Computed values

Task: estimate the r2SCAN+U result for orthorhombic Mn2O3F [Amm2].
Answer: C44 23.1 GPa, C55 53.2 GPa and C66 118 GPa

Q: What does r2SCAN+rVV10 give for C14H12ClCoN11 [P21]?
A: The C46 is 2.4 GPa.

Task: estimate the r2SCAN+U+rVV10 result for RbCrCl3 [C2/c].
Answer: C44 2.7 GPa, C55 7.1 GPa, C66 11.2 GPa, C15 -1.2 GPa, C25 1.2 GPa and C35 6.9 GPa

Q: What does r2SCAN meta-GGA give for tetragonal Mg-Zr compound Mg3Zr4 [I4/mmm]?
A: The C11 is 131 GPa, the C12 is 15.1 GPa, the C13 is 39.2 GPa, the C33 is 90.6 GPa, the C44 is 50.3 GPa and the C66 is 7.9 GPa.